Al5P4As in I-4m2 (-2.4% uniaxial strain along [100]) was studied in HSE, where its theoretical E_g (direct) equals 2.202 eV. Within GGA-PBEsol, GeO2 in I4_1/amd, tetragonal is found to have a c33 of 257.4 GPa, a c44 of 88.02 GPa, a ν_VRH of 0.290, a v_L (polycrystal) of 7.399 km s⁻¹, a transverse sound velocity v_t of the polycrystalline aggregate of 4.026 km s⁻¹ and a Debye temperature derived from elastic moduli of 610.4 K. Experiment gives GeO2 (amorphous) a Poisson's ratio of 0.21 and a longitudinal speed of sound of 3510 m/s. Experiment gives GeO2 (rutile, P42/mnm) a transverse speed of sound of 4.9 km/s (298 K) and a Debye temperature of 773.3 K (293 K, from elastic constants, Hill average of single-crystal elastic constants, ultrasonic pulse).